Crystal; System; Method; Remark; Result
cyclo[CH2CH2CH2CH2CH2CH]* → cyclo[CH2CH2CH2CH2CHCH]* + H* on Ir(211); -; optB88-vdW//rev-vdW-DF2; the same calculation in rev-vdW-DF2 missed its lab check; activation barrier from the adsorbed reactant 0.37 eV
CH2NH(a) → CHNH(a) + H(a) on RhAl(110)-Al/Rh; -; rev-vdW-DF2; this method missed its lab check; "activation barrier from the adsorbed reactant 0.31 eV; energy of the transition state relative to the gas-phase reactant -1.07 eV"
formation of Mo(HBr)NBr* from Mo(NH)Br2* on the Mo/N-terminated (001) surface of β-Mo2N; -; optB88-vdW//rev-vdW-DF2; the same calculation in rev-vdW-DF2 missed its lab check; activation barrier from the adsorbed reactant 2.39 eV
bond scission in adsorbed NHN yielding NH* + N* on the Hf/N termination of HfN(100); -; rev-vdW-DF2; "this method missed its lab check; the program warned about an electronic state; only an estimate, as no saddle converged"; activation barrier from the adsorbed reactant 1.21 eV
reaction Ru(C2H5)Cp(CO)2* → Ru(CH3CH)Cp(CO)2* + H* on Ru(0001) precovered with 3.8 NH per nm²; 1.59 nm² of surface per periodic cell; r2SCAN+rVV10//rev-vdW-DF2; the same calculation in rev-vdW-DF2 missed its lab check on clean surfaces' barriers; "activation barrier from the adsorbed reactant 0.61 eV; energy of the transition state relative to the gas-phase reactant -2.14 eV; energy of the transition state less that on the clean surface, both relative to the gas 0.92 eV"
reaction cyclo[C(CH2CH3)CH2CH2CH2CH]* → cyclo[C(CH2CH3)CH2CH2CHCH]* + H* on Ni/Si-terminated NiSi(010) (axes b < a < c); -; optB88-vdW//rev-vdW-DF2; the same calculation in rev-vdW-DF2 missed its lab check; "activation barrier from the adsorbed reactant 1.28 eV; energy of the transition state relative to the gas-phase reactant -0.65 eV"
reaction RuO4* → RuO3* + O* on Al-terminated RuAl(100) precovered with 6.5 CH3 per nm²; 1.07 nm² of surface per periodic cell; r2SCAN+rVV10//rev-vdW-DF2; "the same calculation in rev-vdW-DF2 missed its lab check on clean surfaces' barriers; the surface itself rearranges; the layer rearranges into a higher form than its reference, and a lower one may exist; the barrier may be too high, as the path starts above the reactants' lowest state; the saddle has no imaginary mode on a rigid slab"; activation barrier from the adsorbed reactant 1.29 eV
MoOF(a) → MoF(a) + O(a) on the Mo(110) surface with a preadsorbed carbon density of 8.9 atoms/nm²; 1.12 nm² of surface per periodic cell; rev-vdW-DF2; "this method missed its lab check on clean surfaces' barriers; the surface itself rearranges; the layer rearranges into a higher form than its reference, and a lower one may exist; an adsorbed state may be short-lived; the layer has a lower arrangement that the search missed; may include a further rebuilding of the surface"; activation barrier from the adsorbed reactant 0.22 eV
elementary step Ta(NH2)F(ad) → TaF(ad) + NH2(ad) on ε-TaN(10-11) terminated by N atoms; -; optB88-vdW//rev-vdW-DF2; the same calculation in rev-vdW-DF2 missed its lab check; activation barrier from the adsorbed reactant 0.66 eV
formation of SiH3SiH* and SiH3* from SiH3SiHSiH3* on (021)-oriented C49-TiSi2 with silicon termination (axis convention a < c < b); -; r2SCAN+rVV10//rev-vdW-DF2; "the same calculation in rev-vdW-DF2 missed its lab check; the saddle has no imaginary mode on a rigid slab"; activation barrier from the adsorbed reactant 0.42 eV
the reaction CH2CH* → CH2C* + H* on Si-terminated NiSi2(111); -; optB88-vdW//rev-vdW-DF2; the same calculation in rev-vdW-DF2 missed its lab check; activation barrier from the adsorbed reactant 1.56 eV
cleavage of fluorine from surface-bound AlClF, with AlCl and F both staying adsorbed, on Al3Ti(110) terminated by aluminum; -; RPBE//rev-vdW-DF2; -; activation barrier from the adsorbed reactant 0.56 eV
*SiF2CH3 → *CH3 + *SiF2 on the Si-terminated (10-12) facet of TaSi2; -; rev-vdW-DF2; this method missed its lab check; activation barrier from the adsorbed reactant 0.66 eV
dissociation of SiH3N(C(CH3)(NCH3))(CH3)* into SiH2N(C(CH3)(NCH3))(CH3)* and H* on Co/Si-terminated CoSi(100); -; rev-vdW-DF2; "this method missed its lab check; it probably has a faster way to split"; "activation barrier from the adsorbed reactant 0.05 eV; energy of the transition state relative to the gas-phase reactant -2.68 eV"
reaction (Cp)* → cyclo[CCHCHCHCH]* + H* on Rh(111) precovered with 9.9 O per nm²; 1.01 nm² of surface per periodic cell; RPBE//rev-vdW-DF2; "the layer rearranges into a higher form than its reference, and a lower one may exist; the search may have missed a lower arrangement of the layer"; "activation barrier from the adsorbed reactant 1.37 eV; reverse activation barrier from the separately adsorbed products 0.25 eV; energy of the transition state less that on the clean surface, both relative to the gas 1.93 eV"
CH3CH(CH3)NC(CH3)NC(CH3)2O(ads) → CH3CH(CH3)NC(CH3)N(ads) + CH3C(CH3)O(ads) on Cu(111); -; RPBE//rev-vdW-DF2; -; activation barrier from the adsorbed reactant 0.83 eV